Simulation summary

MoCrB2 (I-4m2) | r2SCAN meta-GGA | Drude plasma frequency 2.32 eV | RMS Fermi velocity 2.58 ×10⁵ m/s | ρ·λ 26.0 ×10⁻¹⁶ Ω m² | smallest principal plasma frequency 2.06 eV | largest principal value of ωp 2.44 eV | product of resistivity and electron mean free path along the most favourable axis 23.4 ×10⁻¹⁶ Ω m²
AuAg4Pt (C2/m) | r2SCAN meta-GGA | Drude plasma frequency 6.64 eV | RMS Fermi velocity 10.5 ×10⁵ m/s | ρ·λ 12.2 ×10⁻¹⁶ Ω m² | smallest principal plasma frequency 6.03 eV | largest principal value of ωp 7.34 eV | product of resistivity and electron mean free path along the most favourable axis 10.1 ×10⁻¹⁶ Ω m²